Simulation summary

crystal & case & theory & remark & result \\
\hline
non-crystalline In-Ga oxide of metal composition In:Ga = 2:1 & In atom (bonded to 5 O; 3.86 Å from the defect) at an O vacancy (charge 0; the missing O was bonded to 2 In and 1 Ga; nearest metals In at 1.9 Å, In at 2.1 Å, Ga at 2.2 Å, In at 3.6 Å and In at 3.6 Å) & HSE06 on r2SCAN geometries & such values missed their lab check, which had only other elements; a learned potential made the glass; it may ionize in a larger cell & quadrupole coupling constant C_Q of ¹¹⁵In -192 MHz \\
amorphous In-Zn oxide (In:Zn = 2:1) & In atom (bonded to 6 O; 3.15 Å from the defect) at an O vacancy (charge +2; the missing O was bonded to 2 In and 2 Zn; nearest metals Zn at 2.1 Å, In at 2.4 Å, Zn at 2.5 Å, In at 2.7 Å and In at 3.2 Å) & r²SCAN & such values missed their lab check, which had only other elements; a learned potential made the glass & quadrupole coupling constant C_Q of ¹¹⁵In -208 MHz; electric field gradient asymmetry parameter 0.53 \\